Task: estimate the PBEsol on HSE06 geometries result for interstitial O in rutile SnO2 in P42/mnm (charge +1, spin 1/2, about C1 symmetry, nucleus: Sn with 7 O at 1.94 to 2.34 Å, 2.28 Å from the atom with the most spin).
Answer: spin-up minus spin-down electron count in the atom's Voronoi cell -0.002 electrons

Task: estimate the r²SCAN on HSE06 geometries result for a substitutional Mg atom (MgC) in diamond (C) (charge +1, spin 3/2, about Td symmetry, nucleus: C with 4 C at 1.52 to 1.55 Å, 2.31 Å from the atom with the most spin, mean of 12 alike).
Answer: spin-up minus spin-down electron count in the atom's Voronoi cell 0.042 electrons

Task: estimate the PBEsol on HSE06 geometries result for interstitial F next to interstitial H in monoclinic HfO2 in P21/c (charge +1, spin 1/2, about C1 symmetry, nucleus: Hf with 7 O at 2.05 to 2.24 Å, 3.06 Å from the atom with the most spin).
Answer: spin-up minus spin-down electron count in the atom's Voronoi cell -0.005 electrons

Q: What does r²SCAN on HSE06 geometries give for As incorporated on the N sublattice (AsN) in beta-Si$_{3}$N$_{4}$ (charge -1, spin 1/2, on the N site with 3 Si at a mean 1.74 Å, about C1 symmetry, nucleus: Si with 4 N at 1.70 to 1.73 Å, 4.75 Å from the atom with the most spin) (remark: this charge is never the stable one)?
A: The spin-up minus spin-down electron count in the atom's Voronoi cell is 0.019 electrons.

Q: What does DD-PBE0 on HSE06 geometries give for the Fe-H pair ($\mathrm{Fe_{i}}$–$\mathrm{H_{i}}$) in Si (charge +2, spin 3/2, about Cs symmetry, nucleus: Si with 4 Si at 2.35 to 2.39 Å and 1 Fe at 2.81 Å, 2.81 Å from the atom with the most spin)?
A: The spin-up minus spin-down electron count in the atom's Voronoi cell is -0.006 electrons.

Task: estimate the r²SCAN on HSE06 geometries result for the vacancy-vacancy pair (VO–VSi) in zircon-type HfSiO$_{4}$ (charge -1, spin 1/2, about C1 symmetry, nucleus: Hf with 8 O at 1.92 to 2.37 Å, 4.48 Å from the atom with the most spin) (remark: this charge is never the stable one).
Answer: spin-up minus spin-down electron count in the atom's Voronoi cell 0.003 electrons

Task: estimate the HSE06 result for interstitial C in zinc-blende SiGe in F-43m (an ordered alloy, charge +1, spin 1/2, about C2v symmetry, nucleus: Si with 1 C at 1.84 Å and 3 Ge at 2.38 to 2.52 Å, 1.84 Å from the atom with the most spin, mean of 2 alike) (remark: sensitive to the k-mesh).
Answer: spin-up minus spin-down electron count in the atom's Voronoi cell 0.009 electrons, s-orbital spin population in the atom's PAW sphere -0.004 electrons, atomic p spin population ρ$_{p}$ (PAW sphere) -0.012 electrons and atomic d spin population ρ$_{d}$ (PAW sphere) 0.012 electrons

Q: What does PBEsol on HSE06 geometries give for Cu incorporated on the Si sublattice (CuSi) in low quartz (SiO$_{2}$) (charge -2, spin 1/2, about C2 symmetry, nucleus: Si with 4 O at 1.55 to 1.65 Å, 3.12 Å from the atom with the most spin, mean of 2 alike)?
A: The spin-up minus spin-down electron count in the atom's Voronoi cell is 0.005 electrons.

Q: What does r²SCAN on HSE06 geometries give for the B-H pair ($\mathrm{B_{C}}$–$\mathrm{H_{i}}$) in 4H-SiC (4H polytype, charge -1, spin 1/2, on the quasi-cubic site of C, about Cs symmetry, nucleus: Si with 1 H at 1.70 Å, 3 C at 1.87 to 1.89 Å and 1 B at 1.99 Å, 1.7 Å from the atom with the most spin) (remark: this charge is never the stable one)?
A: The spin-up minus spin-down electron count in the atom's Voronoi cell is 0.054 electrons.

Task: estimate the r²SCAN on HSE06 geometries result for Ti incorporated on the Hf sublattice (TiHf) in ordered Hf$_{0.5}$Zr$_{0.5}$O$_{2}$ in Pc (polar orthorhombic phase, Hf and Zr in alternate (001) planes, charge +1, spin 1/2, about C1 symmetry, nucleus: Ti with 7 O at 1.89 to 2.30 Å, part of the defect, 2.14 Å from the atom with the most spin) (remark: a lower, rearranged state exists).
Answer: spin-up minus spin-down electron count in the atom's Voronoi cell -0.033 electrons

Q: What does PBEsol on HSE06 geometries give for the Si-vacancy pair (SiGa–VGa) in monoclinic Ga$_{2}$O$_{3}$ (charge -1, spin 1/2, on the Ga site with 4 O at a mean 1.84 Å and the Ga site with 4 O at a mean 1.84 Å, about Cs symmetry, nucleus: Si with 6 O at 1.74 to 1.86 Å, part of the defect, 3.82 Å from the atom with the most spin) (remark: this charge is never the stable one)?
A: The spin-up minus spin-down electron count in the atom's Voronoi cell is -0.001 electrons.

Task: estimate the PBEsol on HSE06 geometries result for a vacancy of As next to interstitial H in zinc-blende GaAs in F-43m (charge -1, spin 1/2, about C1 symmetry, nucleus: Ga with 4 As at 2.45 to 2.46 Å, 4.14 Å from the atom with the most spin) (remark: this charge is never the stable one).
Answer: spin-up minus spin-down electron count in the atom's Voronoi cell 0.027 electrons

Task: estimate the r²SCAN on HSE06 geometries result for Cu on Ti's site in anatase TiO2 in I41/amd (charge -2, spin 1/2, about C2v symmetry, nucleus: Ti with 6 O at 1.83 to 2.02 Å, 2.99 Å from the atom with the most spin, mean of 4 alike).
Answer: spin-up minus spin-down electron count in the atom's Voronoi cell -0.002 electrons

Task: estimate the r²SCAN on HSE06 geometries result for a vacancy of Y in cubic Y2O3 in Ia-3 (charge -2, spin 1/2, on the Y site with 6 O at a mean 2.28 Å, about C1 symmetry, nucleus: Y with 6 O at 2.24 to 2.30 Å, 4.37 Å from the atom with the most spin) (remark: this charge is never the stable one).
Answer: spin-up minus spin-down electron count in the atom's Voronoi cell 0.001 electrons

Q: What does PBEsol on HSE06 geometries give for interstitial P in zinc-blende InP in F-43m (charge +2, spin 1/2, about C3v symmetry, nucleus: P with 4 In at 2.50 to 2.57 Å, 4.93 Å from the atom with the most spin, mean of 3 alike) (remark: this charge is never the stable one)?
A: The spin-up minus spin-down electron count in the atom's Voronoi cell is 0.011 electrons.

Q: What does HSE06 give for the Sn-vacancy pair (SnGa–VGa) in InGaZnO$_{4}$ in P2/m (Ga and Zn ordered in rows, charge -1, spin 1/2, about C1 symmetry, nucleus: Sn with 5 O at 1.94 to 2.06 Å, part of the defect, 4.01 Å from the atom with the most spin) (remark: this charge is never the stable one)?
A: The spin-up minus spin-down electron count in the atom's Voronoi cell is 0.000 electrons.

Q: What does r²SCAN on HSE06 geometries give for H in an interstitial position ($\mathrm{H_{i}}$) in GaP (charge 0, spin 1/2, about C3v symmetry, nucleus: Ga with 4 P at 2.36 Å, 3.87 Å from the atom with the most spin, mean of 3 alike) (remark: this charge is never the stable one)?
A: The spin-up minus spin-down electron count in the atom's Voronoi cell is 0.014 electrons.

Q: What does HSE06 give for the F-vacancy pair (FO–VN) in Si$_{2}$N$_{2}$O in Cmc2$_{1}$ (charge +1, spin 1/2, about C1 symmetry, nucleus: Si with 2 N at 1.72 to 1.73 Å, 2.65 Å from the atom with the most spin) (remark: this charge is never the stable one)?
A: The spin-up minus spin-down electron count in the atom's Voronoi cell is 0.191 electrons, the s-orbital spin population in the atom's PAW sphere is -0.010 electrons, the atomic p spin population ρ$_{p}$ (PAW sphere) is 0.046 electrons and the atomic d spin population ρ$_{d}$ (PAW sphere) is 0.032 electrons.

Task: estimate the PBEsol on HSE06 geometries result for Si incorporated on the Al sublattice (SiAl) in alpha-Al$_{2}$O$_{3}$ in R-3c (charge 0, spin 1/2, about C3 symmetry, nucleus: Si with 3 O at 1.73 Å, part of the defect and with the most spin) (remark: this charge is never the stable one).
Answer: spin-up minus spin-down electron count in the atom's Voronoi cell 0.459 electrons